cubic CsRbZrI6 (space group #216) | DFT (PBE) | shear modulus (Hill average): 4.01 GPa | Young's modulus (Hill average): 10.34 GPa | elastic constant C11: 11.96 GPa | elastic constant C12: 6.29 GPa | elastic constant C44: 5.06 GPa
orthorhombic LuVIn (space group #42), +1.5% biaxial strain in the (010) plane, other dimensions held | DFT (PBEsol) | density of states within about 0.4 eV of the Fermi level: 0.710 states/eV per atom | largest spin moment on one atom: 2.163 μB | energy relative to the unstrained cell: 5.497 meV/atom | mean in-plane stress, positive in tension: 2.650 GPa
tetragonal NbVO4 (space group #109), -3% uniaxial strain along [001] | DFT (PBE) | net moment: 0.3 μB per atom
WMoS4, sheet | HSE06@PBE | theoretical smallest direct gap: 2.376 eV
tetragonal Mn4SeTe3 (space group #99) | DFT-LDA | volume: 24 Å³ per atom
rhombohedral PbAl2TiO6 (space group #155) | r2SCAN meta-GGA | energy of formation: -2.6 eV per atom
orthorhombic Ga2B3N4P (space group #44), on the lattice of Al2B3N4P | DFT (PBEsol) | theoretical band gap: 0.9 eV
tetragonal Sr2SnTiO6 (space group #123) | r2SCAN meta-GGA (remark: doubtful) | mean electron mass: 0.70 electron masses
hexagonal RhCo4Ag (space group #174) | MACE-MPA-0 (machine-learned potential) (remark: without LO-TO splitting) | top optical phonon: 215 cm⁻¹
rhombohedral Cs2Tl2I3Cl3 (space group #160) | DFT (PBEsol) | mean electron mass: 0.24 electron masses
cubic HfZr3O8 (space group #221) | r2SCAN meta-GGA | energy of formation: -3.7 eV per atom
cubic NbCo3 (space group #221), on the lattice of NbZn3 | DFT (PBEsol) | mean distance to the nearest neighbour: 2.742 Å | mean distance from the Co site to its 12 nearest neighbours: 2.742 Å
hexagonal strontium digallide (SrGa2) (space group #191) | SevenNet-0 (machine-learned potential) | energy of formation: -0.5 eV per atom
monoclinic Sn3Ge4Si3 (space group #8), +2% biaxial strain in the (11-20) plane | revTPSS | volume: 26 Å³ per atom
In3GaTe4 (space group I422), -0.8% uniaxial strain along [001] | DFT (PBEsol) | mean transverse strain: 0.233 %
rhombohedral GaBNAs (space group #160) | DFT (PBEsol) | lattice constant a: 3.288 Å | lattice constant c: 16.30 Å | density: 5.533 g/cm³ | mean distance to the nearest neighbour: 1.793 Å
monoclinic ZrGeSiO6 (space group #3) | rigid-ion Morse (force field) (remark: without LO-TO splitting) | top optical phonon: 1073 cm⁻¹
ScInN2 (space group P3m1) | PET-OMAD-S (machine-learned potential) | shear modulus (Hill average): 46.85 GPa | Young's modulus (Hill average): 126.4 GPa | elastic constant C11: 219.1 GPa | elastic constant C12: 120.9 GPa | elastic constant C13: 101.5 GPa | elastic constant C33: 180.7 GPa
CoNiB2 (space group Pmn21), -0.5% uniaxial strain along [100] | DFT (PBE) | lattice constant a: 2.969 Å | lattice constant b: 5.444 Å | lattice constant c: 3.920 Å | density: 7.298 g/cm³ | mean distance to the nearest neighbour: 1.954 Å | shortest distance from Co to its first shell of neighbours: 2.093 Å
CuIn2GeO6 (space group P-6m2), +1.5% biaxial strain in the (11-20) plane | PBEsol+D3(BJ) | theoretical band gap: 0.0 eV
orthorhombic NbMo2WSe8 (space group #25), -1.5% biaxial strain in the (010) plane | DFT-LDA | density of states within about 0.4 eV of the Fermi level: 0.353 states/eV per atom
orthorhombic BaInCoO4 (space group #19) | r2SCAN meta-GGA | net moment: 0.0 μB per atom
trigonal TiWSi (space group #156) | DFT (PBEsol) | density of states within about 0.2 eV of the Fermi level: 0.597 states/eV per atom | mean Fermi velocity: 2.152 10⁵ m/s | Drude plasma energy (mean over directions): 2.134 eV | Drude plasma energy (in the basal plane): 2.009 eV | Drude plasma energy (along c): 2.362 eV | resistivity times mean free path, ρλ (mean over directions): 31.74 10⁻¹⁶ Ω m²
orthorhombic Hf2ZrC3 (space group #63), -2.4% biaxial strain in the (001) plane | PET-OMat-S (machine-learned potential) | energy relative to the unstrained cell: 26.54 meV/atom | mean in-plane stress, positive in tension: -14.79 GPa